Simulation summary

the reaction HCOOH* + O* → HCOO* + OH* on Mo(110) precovered with 6.2 O per nm², 1.12 nm² cell by optB88-vdW//rev-vdW-DF2 (remark: the same calculation in rev-vdW-DF2 missed its lab check on clean surfaces' barriers; the layer rearranges into a higher form than its reference, and a lower one may exist) => activation barrier from the separately adsorbed reactants 0.16 eV, reverse activation barrier from the separately adsorbed products 0.61 eV, energy of the transition state less that on the clean surface, both relative to the gas 0.73 eV
zincblende GaP (F-43m), Si replacing Ga (Si_Ga), q = +1, defect density 1×10²⁰ cm⁻³, without phonon-carrier scattering by PBEsol (partly with r²SCAN force constants) + T-matrix and Boltzmann transport (remark: the same calculation in r2SCAN missed its lab check on dopants that give free carriers; the defect's scattering is probably a little low) => mean phonon-defect scattering rate from the force-constant change alone (0.5 THz) 0.00097 ns⁻¹, mean phonon-defect scattering rate from the force-constant change alone (1 THz) 0.016 ns⁻¹, mean phonon-defect scattering rate from the force-constant change alone (1.5 THz) 0.12 ns⁻¹, mean phonon-defect scattering rate from the force-constant change alone (2 THz) 1.1 ns⁻¹, mean phonon-defect scattering rate from the force-constant change alone (3 THz) 21 ns⁻¹
Si(111):H (1 H per topmost Si), ordered monolayer of the alkene C14H12 (Si-H* + R-CH=CH2 → Si-CH2CH2R*, R = biphenyl-4-yl), molecular coverage 3.91 nm⁻², 2 per periodic cell by BEEF-vdW on rev-vdW-DF2 geometries (remark: not checked against measurements) => reaction energy per molecule (from the uncoated surface and the gas, negative if favourable) -1.73 eV
non-crystalline HfO2 with 6.7 surface OH groups per square nanometer, reaction BuSH → SBu* + H* (by S-H scission; BuSH = butanethiol), 1.19 nm² periodic slab, gas held at 10 Pa by transition-state theory on HSE06-D3(BJ)//r²SCAN+rVV10 (remark: r2SCAN+rVV10 missed its lab check on sticking probabilities; one patch of a glass that a learned potential made; with estimated vibrations) => log10 of the rate constant of the reaction from the adsorbed state in s⁻¹ (250 °C) 10.4
the reaction Ni(tmeda)Cl2* → Ni(CH3N(CH2)CH2CH2N(CH3)CH3)Cl2* + H* on Al/Ni-terminated NiAl(110) precovered with 12.2 Al per nm², 1.64 nm² cell, tmeda: tetramethylethylenediamine by r²SCAN+rVV10//rev-vdW-DF2 (remark: the same calculation in rev-vdW-DF2 missed its lab check on clean surfaces' barriers; an adsorbed state may be short-lived; it may split as it lands; only an estimate, as no saddle converged; may be bound too weakly, as this method favours another spin) => activation barrier from the adsorbed reactant 0.85 eV
cleavage of the GaHF–Cl bond in gas-phase GaHFCl by CCSD(T)//ωB97X-D3(BJ) (remark: not checked against measurements) => bond dissociation energy at 0 K 4.37 eV
Si2ON2 (Cmc21), Cl on N's site by HSE => zero phonon line (hole capture at charge -1) 4.17 eV, relaxation energy (hole capture at charge -1) 1.45 eV, emission peak if radiative (hole capture at charge -1) 2.73 eV, emission width at 300 K (hole capture at charge -1) 0.79 eV
gas-phase reaction TaF5 + H2 → TaHF4 + HF by transition-state theory on PBE0-D3(BJ) (remark: not checked against measurements; the saddle lies below the separated products) => log10 of the rate per molecule in s⁻¹ under 100 Pa of the co-reactant (200 °C) -11.2, log10 of the rate per molecule in s⁻¹ under 100 Pa of the co-reactant (300 °C) -8.5, log10 of the rate per molecule in s⁻¹ under 100 Pa of the co-reactant (400 °C) -6.6